Compound  Space group  System  Functional  Remark  Result  lab value
monoclinic Pb$_2$AuBr$_6$  No. 14  197Au nuclear gamma resonance (NGR) spectrum  r2SCAN+rVV10  -  quadrupole splitting (Au) -0.50 mm/s; field gradient Vzz (Au) -4.41 ×10²¹ V/m²; field gradient's asymmetry (Au) 0.64  -
hexagonal LaPdHg  No. 189  -  r2SCAN meta-GGA  -  quadrupole coupling size (Hg) 27.9 MHz; highest NQR line (Hg) 15.9 MHz  -
orthorhombic Ba$_2$LaPt  No. 38  -  r2SCAN+rVV10  -  field gradient Vzz (La) 14.4 ×10²¹ V/m²; field gradient's asymmetry (La) 0.12; quadrupole coupling size (La) 71.7 MHz; highest NQR line (La) 15.3 MHz; field gradient Vzz (Pt) -25.5 ×10²¹ V/m²; field gradient's asymmetry (Pt) 0.14  -
rhombohedral LuNb$_6$Cl$_{18}$  No. 148  -  HSE06 hybrid DFT  -  computed least direct gap 0.73 eV  -
monolayer BiClTe stacked on monolayer In2Se3-tet  -  -  r2SCAN+rVV10 with HSE06 band edges  -  electron barrier from the lower sheet into the upper -0.567 eV  -
orthorhombic Ag$_3$(PF$_6$)F$_2$  No. 21  -  r2SCAN + spin-orbit coupling  The holes are so heavy that they may hop rather than move in bands, which the calculation assumes  undoped conductivity over relaxation time (a, 900 K) 0.00020 ×10¹⁸ per Ω m s; undoped conductivity over relaxation time (b, 900 K) 0.00025 ×10¹⁸ per Ω m s; undoped conductivity over relaxation time (c, 900 K) 0.00010 ×10¹⁸ per Ω m s  -
MnIn(BO3)2  P-1  -  r2SCAN + spin-orbit coupling  -  orbital moments (spins along [1 0.40 0.55], Mn) -0.003 μB  -
amorphous O-Hf-Si (16.7 at.% Hf and 16.7 at.% Si, balance O)  -  Ni incorporated on the Si site, E$_F$ = E$_{VBM}$, μ_Ni = E(fcc Ni), μ_Si = E(elemental Si), energies per atom, average over sites  r2SCAN meta-GGA  the same calculation in HSE06 failed its lab check; a learned potential made the glass  formation energy (charge 0) 8.18 eV; formation energy (charge -1) 8.98 eV; formation energy (charge -2) 11.29 eV; formation energy (charge -3) 15.71 eV  -
PdPt3  I4/mmm  -  r2SCAN + spin-orbit coupling  -  magnetic anisotropy constant -1.16 MJ/m³; magnetic anisotropy energy -0.11 meV per magnetic atom  -
anhydrite (CaSO$_4$)  No. 63  temp. 300 K  r2SCAN meta-GGA  -  frequency below which heat is carried in 100 nm grains (50%) 101 cm-1; frequency below which heat is carried in 100 nm grains (90%) 199 cm-1  -
orthorhombic ordered Mg$_{1.5}$Zn$_{4.5}$Au  No. 71  -  r2SCAN meta-GGA  -  field gradient Vzz (Au) 17.2 ×10²¹ V/m²; field gradient's asymmetry (Au) 0.36; quadrupole coupling size (Au) 228 MHz; highest NQR line (Au) 116 MHz  -
tetragonal BaAg$_2$O$_2$  No. 141  K incorporated on the Ba sublattice, equilibrated with the crystal's decomposition phases  r2SCAN with HSE06 band edges  -  formation energy with Fermi level in mid gap -0.45 eV  -
NbN(10-10) [P-6m2]/Cu$_3$NbSe$_4$(100) [P-43m]  -  -  r2SCAN+rVV10  this method failed a lab check: work of separation  work of separation 0.57 J/m²  -
Fr2ZrW3O12  C2  Zr on W's site, site 4c at 0.25 0.73 0.98, in the growth that favours it most  r2SCAN with HSE06 band edges  -  formation energy with Fermi level in mid gap 1.66 eV  -
triclinic K$_2$MnSi$_3$O$_8$  No. 1  -  r2SCAN + spin-orbit coupling  -  magnetic anisotropy constant 0.0044 MJ/m³; magnetic anisotropy energy 0.0056 meV per magnetic atom  -
triclinic Ba$_3$Nb$_2$O$_2$(PO$_4$)$_4$  No. 2  hole-type charge carriers  r2SCAN + spin-orbit coupling  -  highest power factor over relaxation time (900 K) 7.6 ×10¹⁰ W/(m K² s)  -
monoclinic AuAs$_2$Te  No. 10  -  r2SCAN meta-GGA  -  field gradient Vzz (Au) 6.41 ×10²¹ V/m²; field gradient's asymmetry (Au) 0.50; quadrupole coupling size (Au) 84.7 MHz; highest NQR line (Au) 44.1 MHz  -
hexagonal In$_3$PO$_4$  No. 173  -  r2SCAN meta-GGA  -  rms displacement at 298 K (In, c) 0.146 Å; rms displacement at 298 K (In, perpendicular to c) 0.143 Å; rms displacement at 298 K (P, c) 0.091 Å; rms displacement at 298 K (P, perpendicular to c) 0.110 Å; rms displacement at 298 K (O, c) 0.125 Å; rms displacement at 298 K (O, perpendicular to c) 0.139 Å  -
rhombohedral Mg$_3$V$_2$O$_8$  No. 166  O self-interstitial  r2SCAN with HSE06 band edges  -  transition level below conduction band (0/-1) 1.26 eV  -
ScGe$_2$(010) [Cmcm]/Cu$_3$TaS$_4$(100) [P-43m]  -  -  r2SCAN+rVV10  -  interface dipole -1.41 eV  -
rhombohedral AgInS$_2$  No. 166  -  GW (G0W0 from r2SCAN)  -  computed least direct gap 0.93 eV; quasiparticle weight at valence top 0.76; quasiparticle weight at conduction bottom 0.79; computed band gap with spin-orbit coupling 0.93 eV; computed least direct gap with spin-orbit coupling 0.93 eV  AgInS2 (chalcopyrite, I-42d): band gap 1.87 eV (300 K); AgInS2 (phase not stated): band gap 1.87 eV (approximate)
scheelite-type KTcO$_4$  No. 88  N incorporated on the O sublattice  r2SCAN with HSE06 band edges  -  classical barrier to nonradiative capture (electron capture at charge 0) 0.19 eV  -
Y2Rh3IrGe4  P-4m2  -  r2SCAN meta-GGA  -  field gradient Vzz (Ir) -3.03 ×10²¹ V/m²; field gradient's asymmetry (Ir) 0.00; quadrupole coupling size (Ir) 59.7 MHz; highest NQR line (Ir) 29.8 MHz  -
Bi2MgTe4  R-3m  holes  r2SCAN + spin-orbit coupling  The undoped crystal's own electrons and holes change the coefficient by 10 μV/K or more up to 10¹⁸ per cm³ at 300 K, up to 10¹⁹ at 600 K and up to 10²⁰ at 900 K, and the second set's often at heavier doping and lower temperature too. Those values, of which some even have their sign reversed, hang on the gap, and on giving electrons and holes the same relaxation time. r2SCAN usually makes a gap too narrow. HSE06 gives these bands a gap of 0.16 eV  highest power factor over relaxation time (300 K) 5.0 ×10¹⁰ W/(m K² s); highest power factor over relaxation time (600 K) 21 ×10¹⁰ W/(m K² s); highest power factor over relaxation time (900 K) 39 ×10¹⁰ W/(m K² s)  -
orthorhombic Y$_2$RhIrSi$_4$  No. 38  -  r2SCAN meta-GGA  -  field gradient Vzz (Ir) 3.89 ×10²¹ V/m²; field gradient's asymmetry (Ir) 0.18; quadrupole coupling size (Ir) 76.8 MHz; highest NQR line (Ir) 38.6 MHz  -
C5N2S3Cl3  P21/c  -  r2SCAN+rVV10  -  net magnetic moment 0.00 μB/atom  -
trigonal Ba$_2$SrTe$_3$  No. 164  -  HSE06 + spin-orbit coupling  -  undoped Seebeck coefficient (900 K) -324 μV/K  -
rhombohedral Zr$_3$Al$_4$C$_6$  No. 166  -  r2SCAN + spin-orbit coupling  The undoped crystal's own electrons and holes change the coefficient by 10 μV/K or more up to 10²¹ per cm³ at 300 K, up to 10²¹ at 600 K and up to 10²¹ at 900 K, and the second set's often at heavier doping and lower temperature too. Those values hang on the overlap, and on giving electrons and holes the same relaxation time. r2SCAN can close a real gap. HSE06 gives these bands no gap  undoped Seebeck coefficient (600 K) 4 μV/K  -
hexagonal BaTiO3  P63/mmc  Al on Ti's site, site 2a at 0 0 0, in the growth that favours it most  r2SCAN with HSE06 band edges  The perfect crystal gains by a distortion that a defect or a carrier set off in another calculation, so it is probably unstable at 0 K, and these numbers are for the undistorted form  formation energy with Fermi level in mid gap 0.21 eV  -
monoclinic La$_6$IrTe$_5$  No. 12  -  r2SCAN+rVV10  -  elastic constant (C44) 35.7 GPa; elastic constant (C55) 40.2 GPa; elastic constant (C66) 28.3 GPa; elastic constant (C25) 11.3 GPa  -
orthorhombic MoO$_3$  No. 33  Nb incorporated on the Mo sublattice, in the growth limit that most favours this defect  r2SCAN with HSE06 band edges  -  formation energy with Fermi level at valence band top (charge +3) -2.05 eV; formation energy with Fermi level at valence band top (charge +2) -1.15 eV; formation energy with Fermi level at valence band top (charge 0) 2.18 eV; formation energy with Fermi level at valence band top (charge -1) 2.97 eV  -
cubic diamond (C)  -  substitutional As impurity complexed with a substitutional As impurity  HSE06 hybrid DFT  -  net spin moment (charge +1) 1 μB  -